Calculations on SnSbTeSe2 (P2_1/m, No. 11) with r2SCAN+rVV10 yield a σ_abs/V for a small spherical nanoparticle in water at λ = 400–700 nm of 7.2 μm²/μm³ and a σ_abs/V for a small spherical nanoparticle in water at λ = 700–1350 nm of 3.3 μm²/μm³.

Calculations on NiAu2Sb6 (P-31m, No. 162) with r2SCAN+rVV10 yield a σ_abs/V for a small spherical nanoparticle in water at λ = 400–700 nm of 11 μm²/μm³ and a σ_abs/V for a small spherical nanoparticle in water at λ = 700–1350 nm of 2.9 μm²/μm³.

Calculations on La3Ir2 (P-3m1, No. 164) with r2SCAN yield a σ_abs/V for a small spherical nanoparticle in water at λ = 400–700 nm of 11 μm²/μm³ and a σ_abs/V for a small spherical nanoparticle in water at λ = 700–1350 nm of 9.3 μm²/μm³.

Calculations on Hf8C4N3 (C2/m) with r2SCAN yield a σ_abs/V for a small spherical nanoparticle in water at λ = 400–700 nm of 21 μm²/μm³ and a σ_abs/V for a small spherical nanoparticle in water at λ = 700–1350 nm of 7.5 μm²/μm³.

Calculations on Hf4GaSb (P4/mcc, No. 124) with r2SCAN yield a σ_abs/V for a small spherical nanoparticle in water at λ = 400–700 nm of 14 μm²/μm³ and a σ_abs/V for a small spherical nanoparticle in water at λ = 700–1350 nm of 5.8 μm²/μm³.

Calculations on W4Ni2C (Fd-3m) with r2SCAN yield a σ_abs/V for a small spherical nanoparticle in water at λ = 400–700 nm of 10 μm²/μm³ and a σ_abs/V for a small spherical nanoparticle in water at λ = 700–1350 nm of 3.8 μm²/μm³.

Calculations on UTc2Cu (P4/mmm, No. 123) with r2SCAN yield a σ_abs/V for a small spherical nanoparticle in water at λ = 400–700 nm of 9.2 μm²/μm³ and a σ_abs/V for a small spherical nanoparticle in water at λ = 700–1350 nm of 3.0 μm²/μm³.

Calculations on Ba2CuGa2 (C2/m, No. 12) with r2SCAN yield a σ_abs/V for a small spherical nanoparticle in water at λ = 400–700 nm of 19 μm²/μm³ and a σ_abs/V for a small spherical nanoparticle in water at λ = 700–1350 nm of 7.0 μm²/μm³.

Calculations on SrCaPd2Ga4 (Amm2) with r2SCAN yield a σ_abs/V for a small spherical nanoparticle in water at λ = 400–700 nm of 23 μm²/μm³ and a σ_abs/V for a small spherical nanoparticle in water at λ = 700–1350 nm of 5.4 μm²/μm³.

With r2SCAN, we obtain for Ti4Nb4Rh (I4/mmm, No. 139) a σ_abs/V for a small spherical nanoparticle in water at λ = 400–700 nm of 12 μm²/μm³ and a σ_abs/V for a small spherical nanoparticle in water at λ = 700–1350 nm of 3.5 μm²/μm³.

With r2SCAN, we obtain for Ca2InGa (P4/mmm) a σ_abs/V for a small spherical nanoparticle in water at λ = 400–700 nm of 25 μm²/μm³ and a σ_abs/V for a small spherical nanoparticle in water at λ = 700–1350 nm of 5.6 μm²/μm³.

With r2SCAN, we obtain for Mg2RuB6 (Pbam, No. 55) a σ_abs/V for a small spherical nanoparticle in water at λ = 400–700 nm of 11 μm²/μm³ and a σ_abs/V for a small spherical nanoparticle in water at λ = 700–1350 nm of 6.6 μm²/μm³.